Computed values

DFT-PBEsol gives MnFePd$_3$Ni$_3$ in P$\bar{4}$m2, no. 115 (biaxially strained by +2% in the (001) plane, cell otherwise fixed) a calculated bandgap energy of 0.00 eV. TPSS predicts that Cd4Se3Te in R-3m has a density of states within about 0.2 eV of the Fermi energy of 0.173 states/eV per atom. DFT-PBEsol gives rutile MnF2 in P42/mnm a maximum local spin moment of 4.517 μ_B. Experimentally, it has an ordered moment of 5 μB (rutile, for Mn). DFT-PBEsol predicts that CuMg$_4$P$_3$ in P$\bar{6}$m2, no. 187 (under 1 GPa) has a density of states within about 0.2 eV of the Fermi energy of 0.311 states/eV per atom.